{"compound": "rubidium lanthanum telluride (RbLaTe4)", "space_group": "P4/nbm", "method": "r²SCAN+rVV10", "avg. Bader vol. (Rb) [Å^3]": 29.9, "avg. Bader vol. (La) [Å^3]": 23.0, "avg. Bader vol. (Te) [Å^3]": 42.6}
{"compound": "intermetallic Ti2Rh9Zn", "space_group": "P4/mmm", "method": "r2SCAN", "avg. Bader vol. (Ti) [Å^3]": 8.8, "avg. Bader vol. (Rh) [Å^3]": 15.4, "avg. Bader vol. (Zn) [Å^3]": 10.5}
{"compound": "intermetallic ScRuPtAl", "space_group": "F-43m", "method": "r2SCAN", "avg. Bader vol. (Sc) [Å^3]": 9.0, "avg. Bader vol. (Ru) [Å^3]": 20.6, "avg. Bader vol. (Pt) [Å^3]": 24.3, "avg. Bader vol. (Al) [Å^3]": 6.4}
{"compound": "potassium protactinium tin oxide (K4Pa3SnO12)", "space_group": "Im-3m", "method": "r2SCAN", "avg. Bader vol. (K) [Å^3]": 18.3, "avg. Bader vol. (Pa) [Å^3]": 15.4, "avg. Bader vol. (Sn) [Å^3]": 10.6, "avg. Bader vol. (O) [Å^3]": 15.5}